Calculated properties

At the SCAN level, HfTaMoC3 in P-3m1 shows a density of states within about 0.4 eV of the Fermi energy of 0.337 states/eV per atom.
At the r²SCAN level, MnPdGe in P-62m (NM calculation) shows a density of states within about 0.4 eV of the Fermi energy of 1.277 states/eV per atom and an energy referenced to the solution from a ferromagnetic initial guess of 2118 meV per Mn atom.
At the r²SCAN level, WAl5 in P6322 shows a density of states within about 0.4 eV of the Fermi energy of 0.160 states/eV per atom.
According to PBE+D2, Co6GeSi5 in Pmm2 (uniaxial strain ∥ [001]: -2.25%) has a density of states within about 0.4 eV of the Fermi energy of 0.671 states/eV per atom, an electron spin polarization in an energy window around E_F of -8.15 % and a max. atomic spin moment m_s of 0.472 μ_B.
At the LDA level, TaNbW2 in C2/m (C2/m ordering, 67% unlike pairs) shows a density of states within about 0.4 eV of the Fermi energy of 0.656 states/eV per atom.
According to PBEsol, Ta2NbV3N6 in P-6 (+3% biaxial strain in (0001), no Poisson relaxation) (remark: doubtful: the average over energy may be far from the value at the Fermi level itself, and can even change the other way) has a density of states within about 0.4 eV of the Fermi energy of 0.253 states/eV per atom.
According to LAK, TiTaO4 in Pmn21 ((100) plane strained biaxially by +2%) has a density of states within about 0.4 eV of the Fermi energy of 0.391 states/eV per atom, an electron spin polarization in an energy window around E_F of 57.48 % and a max. atomic spin moment m_s of 0.487 μ_B.
According to rVV10, WReS2Se2 in P3m1 has a density of states within about 0.4 eV of the Fermi energy of 0.417 states/eV per atom.
At the PBE+D3(BJ) level, Ta4S3Se5 in Pm (+1% biaxial strain in the (001) plane, other dimensions held) (remark: doubtful) shows a density of states within about 0.4 eV of the Fermi energy of 0.621 states/eV per atom.
At the WC level, NiAuAg6In4 in Cm shows a density of states within about 0.4 eV of the Fermi energy of 0.350 states/eV per atom.
At the AM05 level, MnRuCo2Pt2Ni2 in P4/mmm shows a density of states within about 0.4 eV of the Fermi energy of 1.194 states/eV per atom, an electron spin polarization in an energy window around E_F of -7.09 % and a max. atomic spin moment m_s of 3.424 μ_B.
According to LDA, body-centered cubic tin has a density of states within about 0.4 eV of the Fermi energy of 0.559 states/eV per atom.
At the r²SCAN level, Ta2Mo2GeSi7 in P4mm shows a density of states within about 0.4 eV of the Fermi energy of 0.223 states/eV per atom.
According to revTPSS, AuIn in P3m1 has a density of states within about 0.4 eV of the Fermi energy of 0.342 states/eV per atom.
According to PBEsol, HfW2N3 in P-3m1 has a density of states within about 0.4 eV of the Fermi energy of 0.541 states/eV per atom.
At the r²SCAN level, Co3Pt2Si10 in I4/mmm shows a density of states within about 0.4 eV of the Fermi energy of 0.215 states/eV per atom.
At the PBE level, HfNb3O8 in Immm (-2.4% biaxial strain in (001), no Poisson relaxation) shows a density of states within about 0.4 eV of the Fermi energy of 0.429 states/eV per atom.
According to r²SCAN, Pt8GeSi3 in Imm2 (at a pressure of 4 GPa) has a density of states within about 0.4 eV of the Fermi energy of 0.310 states/eV per atom.
At the rSCAN level, Ga3B3N4Sb2 in P3m1 shows a density of states within about 0.4 eV of the Fermi energy of 0.178 states/eV per atom.
At the revPBE+D3(BJ) level, Bi7AsSe4 in P3m1 shows a density of states within about 0.4 eV of the Fermi energy of 0.388 states/eV per atom.
At the PBE level, Mg3ScAg4 in P4/mmm (P4/mmm ordering, 33% unlike pairs) shows a density of states within about 0.4 eV of the Fermi energy of 0.442 states/eV per atom and a relative energy vs. Im-3m ordering of -43.82 meV/atom.
According to r²SCAN, CeC3O6H3 in R3m ((0001) plane strained biaxially by +1%) has a density of states within about 0.4 eV of the Fermi energy of 0.220 states/eV per atom, an electron spin polarization in an energy window around E_F of 100 % and a max. atomic spin moment m_s of 0.965 μ_B.
At the r²SCAN level, HfZr5N6 in C2/m ((010) plane strained biaxially by -0.75%) shows a density of states within about 0.4 eV of the Fermi energy of 0.304 states/eV per atom, a strain energy E_s of 2.324 meV/atom and a ⟨σ_∥⟩ (tension positive) of -3.933 GPa.
At the r²SCAN level, ReMoO6 in Cmmm (on the lattice of WMoO6) (remark: doubtful) shows a density of states within about 0.4 eV of the Fermi energy of 0.212 states/eV per atom.
At the PBE level, Au4InAgSn6 in P3m1 shows a density of states within about 0.4 eV of the Fermi energy of 0.425 states/eV per atom.
At the WC level, Ti2B in Fd-3m shows a density of states within about 0.4 eV of the Fermi energy of 0.878 states/eV per atom.
According to revPBE, LiBi6Se8 in R-3 has a density of states within about 0.4 eV of the Fermi energy of 0.413 states/eV per atom.
According to r²SCAN, ScBN2 in Cm has a density of states within about 0.4 eV of the Fermi energy of 0.093 states/eV per atom.
According to PBE, Hf3Ti5N8 in P-4m2 has a density of states within about 0.4 eV of the Fermi energy of 0.417 states/eV per atom and a relative energy vs. Pmmm ordering of -3.179 meV/atom.
At the PBE level, MoAl12 in Im-3 (shear strain of +1.5% between the [110] and [001] directions) shows a density of states within about 0.4 eV of the Fermi energy of 0.318 states/eV per atom.
At the PBE level, SrCoSeO2 in P4/mmm (remark: doubtful: the average over energy may be far from the value at the Fermi level itself, and can even change the other way) shows a density of states within about 0.4 eV of the Fermi energy of 0.754 states/eV per atom.
According to LDA, TaW2Mo2C5 in P3m1 (P3m1 order with 20% unlike pairs) has a density of states within about 0.4 eV of the Fermi energy of 0.294 states/eV per atom.